DFT results

Pd4AuSb [C2/m], 197Au Mössbauer spectrum by DFT-r2SCAN => quadrupole splitting (QS) at the Au site 1.45 mm/s, Au-site Vzz 13.7 ×10²¹ V/m², electric field gradient asymmetry η at the gold nucleus 0.02